DFT results

formula  symmetry  case  theory  remark  result
SrSn3  R-3m  Sn_Sr–Sr_Sn double antisite, charge: 0  r²SCAN  -  close anti-site pair energy 1.38 eV
SnSeTe (Te fraction 0.375)  Pnma  random-alloy phase  HSE  -  computed bandgap energy 1.00 eV
C28H20Br2HgN8O2  P-1  Br vacancy  DD-RSH-CAM  -  charge-state transition level (+/-) referenced to the VBM 1.76 eV; charge-state transition level (+/-) under the CBM 1.85 eV
β-gallium sesquioxide  C2/m  tin–vacancy complex (Sn(Ga)–v(Ga))  HSE  Sn_Ga–v_Ga can rearrange into a lower defect; v_Ga can rearrange into a lower defect  binding energy Eb for Fermi energy at the conduction band edge (positive if bound) 1.54 eV; binding energy Eb for neutral defects (positive if bound) 3.64 eV